crystal & symmetry & method & remark & result \\
\hline
Ba2Mg3F10 & C2/m & r²SCAN & - & shear modulus 37.9 GPa; Young's modulus 97.9 GPa; Poisson ratio 0.29; density 4.51 g/cm³; hydrostatic bulk modulus 76.5 GPa; universal anisotropy index 0.36 \\
Li3Y3MnS8 & R-3m, rhombohedral & r²SCAN & - & electron density of states mass 0.92 m_e; effective density of conduction states at 300 K 2.2e+19 per cm³; distance to the next conduction band of its spin 0.33 eV; hole mass 1.2 m_e; hole density of states mass 3.4 m_e; effective density of valence states at 300 K 1.6e+20 per cm³ \\
HfTe & P-6m2, hexagonal & r²SCAN & - & mean Bader basin volume (Hf) 17.4 Å³; mean Bader basin volume (Te) 29.4 Å³ \\
TlCuAmSe3 & Cmcm, orthorhombic & r²SCAN+rVV10 & - & nearest neighbours (Cu–Se) 2.40 Å; nearest neighbours (Am–Se) 2.83 Å; nearest neighbours (Tl–Se) 3.27 Å \\
C9H7NaO7 & P-1, triclinic & r²SCAN+rVV10 & - & electron density of states mass 9.6 m_e; effective density of conduction states at 300 K 7.4e+20 per cm³; distance to the next conduction band 0.12 eV; hole mass 2.9 m_e; hole density of states mass 5.0 m_e; effective density of valence states at 300 K 2.8e+20 per cm³ \\
Mg5Al2Sn & I4/mcm, tetragonal & r²SCAN & - & interband ε2 (3 eV) 9.5; interband ε2 (5 eV) 2.0 \\
Cs3ZnCl5 & I4/mcm, tetragonal & HSE06 & - & calculated least direct gap 5.88 eV; calculated band gap with spin-orbit coupling 5.85 eV \\
InPuCl4 & C2/c, monoclinic & r²SCAN+rVV10 & - & net moment 0.83 μB per atom \\
C3H5NO3 & P2_1/c, monoclinic & r²SCAN+rVV10 shifted to the HSE06 gap & - & onset of direct absorption at 1 per μm 6.38 eV; calculated onset above band gap 0.07 eV; onset of direct absorption at 10 per μm 6.63 eV; direct absorption at 589 nm 0.00 per μm; efficiency of an ideal solar cell 0.5 μm thick by direct absorption 0.0 % \\
Mo4Fe2C & Fd-3m & r²SCAN & - & net moment 0.60 μB per atom \\
Ac2ScGaO6 & Fm-3m & r²SCAN & - & energy above hull 18 meV/atom; cohesive energy 6.47 eV/atom; density 8.52 g/cm³; formation energy with spin-orbit coupling -3.369 eV/atom \\
AgAlSi2O6 & C2/c, monoclinic & r²SCAN shifted to the HSE06 gap & - & refractive index at long wavelengths 1.62; electronic permittivity 2.63; refractive index at 589 nm 1.64; birefringence at long wavelengths 0.020; birefringence at 589 nm 0.020; Abbe number 61 \\
KAgThS3 & Cmcm, orthorhombic & r²SCAN+rVV10 & - & electrons per atom (filled shells, K 3p) 6.0; band centre from the valence band top (filled shells, K 3p) -12.95 eV; electrons per atom (filled shells, Ag 4d) 9.8; band centre from the valence band top (filled shells, Ag 4d) -3.41 eV; electrons per atom (filled shells, Th 6d) 2.3; electrons per atom (filled shells, Th 5f) 0.7 \\
ordered ScSe0.2S0.8 & R-3m, rhombohedral & r²SCAN & metallic, and in good metals electrons carry most of the heat & electronic thermal conductivity by Wiedemann Franz at 300 K 14 W/(m K); bulk over shear modulus 1.87; longitudinal sound speed 6.67 km/s; transverse sound speed 3.73 km/s; mean sound speed 4.15 km/s; Debye temperature 469 K; minimum lattice thermal conductivity 1.1 W/(m K) \\
La2Fe5C4 & Fmmm, orthorhombic & r²SCAN & - & magnetisation 0.26 T; spin polarisation at Fermi level -30 % \\
FeGaF5 & Immm, orthorhombic & r²SCAN+U & - & energy above hull 27 meV/atom; density 4.12 g/cm³ \\
RhZn4Ga & C2/c, monoclinic & r²SCAN & - & interband ε2 (3 eV) 22; interband ε2 (5 eV) 8.4 \\
NiV2S6 & C2/m, monoclinic & r²SCAN+rVV10 & - & interband ε2 (3 eV) 11; interband ε2 (5 eV) 8.6 \\
ScNiPtIn & F-43m, cubic & r²SCAN & - & shear modulus 45.4 GPa; Young's modulus 123 GPa; Poisson ratio 0.36; density 10.5 g/cm³; hydrostatic bulk modulus 145 GPa; universal anisotropy index 2.3 \\
CuMg30NiO32 & P4/mmm & r²SCAN+U & - & electrons per atom (filled shells, Cu 3d) 9.2; band centre from the valence band top (filled shells, Cu 3d) -3.81 eV; electrons per atom (filled shells, Ni 3d) 8.2; band centre from the valence band top (filled shells, Ni 3d) -2.87 eV; electrons per atom (filled shells, O 2p) 5.5; band centre from the valence band top (filled shells, O 2p) -2.73 eV \\
Sc2MgB6 & P6/mmm, hexagonal & r²SCAN & - & shear modulus 183 GPa; Young's modulus 412 GPa; Poisson ratio 0.12; density 3.34 g/cm³; hydrostatic bulk modulus 180 GPa; universal anisotropy index 0.20 \\
La2NiGe & P2_1/m, monoclinic & r²SCAN & - & resistivity times mean free path along worst axis 35.4 ×10⁻¹⁶ Ω m² \\
Cs2Na3H5 & C2/m & r²SCAN & - & electron mass (along b) 0.50 m_e; electron mass (at 4° from the normal to the ab plane) 0.55 m_e; electron mass (at 4° from a) 0.73 m_e \\
Na2NiCl2F2 & C2/m, monoclinic & r²SCAN+U & - & quadrupole coupling size (Ni) 31.0 MHz; highest NQR line (Ni) 15.5 MHz; field gradient Vzz (Cl) -7.38 ×10²¹ V/m²; field gradient's asymmetry (Cl) 0.27; quadrupole coupling size (Cl) 14.6 MHz; highest NQR line (Cl) 7.38 MHz \\
Ti3As & P4_2/n, tetragonal & r²SCAN & - & volume 16.4 Å³ per atom \\
Ti2Ni2Sb & P4/mbm, tetragonal & r²SCAN & - & electrons per atom (filled shells, Ti 3d) 3.0; band centre from the Fermi level (filled shells, Ti 3d) -2.20 eV; electrons per atom (filled shells, Ni 3d) 8.9; band centre from the Fermi level (filled shells, Ni 3d) -2.46 eV; electrons per atom (filled shells, Sb 5s) 1.6; band centre from the Fermi level (filled shells, Sb 5s) -10.83 eV \\
K2Cu2Te5 & Cmcm, orthorhombic & r²SCAN+rVV10 & - & interband ε2 (3 eV) 5.4; interband ε2 (5 eV) 8.6 \\
SnWF6 & C2/c & r²SCAN+U & - & electron mass (along [10−1]) 2.4 m_e; electron mass (along b) 16 m_e \\
Sr2Mg12Ga7 & P-3, trigonal & r²SCAN & - & states at the Fermi level per eV per atom of its element (Sr 4d) 0.50; states at the Fermi level per eV per atom of its element (Ga 4s) 0.039; states at the Fermi level per eV per atom of its element (Ga 4p) 1.04 \\
Rh2NiAl & P4/mmm, tetragonal & r²SCAN & - & volume 12.8 Å³ per atom \\
NbFeRuIr & Pmmm, orthorhombic & r²SCAN & - & energy of formation -0.31 eV per atom \\
ThNp3S4 & Cmmm, orthorhombic & r²SCAN & - & net moment 0.51 μB per atom \\